Calculated properties

O3-type NaCoO$_{2}$ | LDA | V/N 9.0 Å3/atom
CsLiPb$_{2}$Br$_{6}$ in P4/mmm | PBEsol | V/N 40.1 Å3/atom
NbW$_{4}$MoC$_{6}$ in P$\bar{6}$m2, (0001) in-plane biaxial strain of -2% | PET-MAD-S 1.6 (machine-learned potential) | V/N 10.4 Å3/atom
Fe$_{3}$Co$_{3}$Ga$_{2}$C in P4mm, (001) in-plane biaxial strain of +0.5% | PBE | V/N 11.3 Å3/atom
ordered GaTe$_{0.5}$S$_{0.5}$ in Fmmm | PBEsol | V/N 23.7 Å3/atom
Mn3FeGe4 in R3, at 4 GPa | PET-OMat-S (machine-learned potential) | V/N 13.0 Å3/atom
HfTi2SiO8 in Pmmm, at 7.5 GPa | PET-OMat-S (machine-learned potential) | V/N 10.3 Å3/atom
FeCoPtRh in Pmmm | LDA | V/N 12.3 Å3/atom